{"compound": "K4TlMn3Br12", "space_group": "Im-3m", "method": "r2SCAN+U+rVV10", "V/N [Å³/atom]": 31.6}
{"compound": "monoclinic RhICl2", "space_group": "C2/m, No. 12", "method": "r2SCAN+rVV10", "V/N [Å³/atom]": 25.4}
{"compound": "ZnAlB", "space_group": "P-3m1", "method": "r2SCAN", "V/N [Å³/atom]": 12.0}
{"compound": "monoclinic Ag4CuCl7", "space_group": "Cm, No. 8", "method": "r2SCAN+U+rVV10", "V/N [Å³/atom]": 20.7}
{"compound": "Y4SbAs2P", "space_group": "P2/m", "method": "r2SCAN+rVV10", "V/N [Å³/atom]": 25.2}
{"compound": "orthorhombic Li4Br3Cl", "space_group": "Pmn21, No. 31", "method": "r2SCAN", "V/N [Å³/atom]": 23.8}
{"compound": "triclinic C2H4LiNaO5", "space_group": "P-1, No. 2", "method": "r2SCAN+rVV10", "V/N [Å³/atom]": 10.0}
{"compound": "tetragonal Mg3Pt12Bi", "space_group": "P4/mmm, No. 123", "method": "r2SCAN", "V/N [Å³/atom]": 15.8}